Computed values

formula & space group & system & method & mean electron mass [m_e] \\
\hline
tetragonal Ca3PClBr2 & P4/mmm & on the lattice of Ca3AsClBr2 & optB88-vdW & 0.42 \\